Calculated properties

Task: estimate the r2SCAN+rVV10 result for a top Zr atom (originally bonded to 6 F) carrying 1 CH3COO (the surface has 1 F fewer) on β-ZrF4(100) (1.54 nm² cell).
Answer: Zr Bader charge 2.89 e, total net charge on the ligands (Bader) -0.62 e, Δz(Zr), outward positive 0.02 angstrom, minimum bond length of the Zr atom to the surface 2.09 angstrom and remaining surface coordination of the Zr atom, ligands excluded 5